Simulation summary

When the reaction Ru(CO)2* → Ru(CO)* + CO* on Ru(0001) precovered with 7.9 CO per nm² (1.02 nm² cell) is calculated with rev-vdW-DF2 (remark: the barrier may be too high, as the path starts above the reactants' lowest state), the Ru-C distance in the transition state (breaking bond) is 3.26 Å, the magnitude of the transition state's imaginary frequency (rigid slab) is 132 cm-1, the net Bader charge on the adsorbate in the transition state is -0.18 e and the zero-point correction to the forward barrier is -0.04 eV.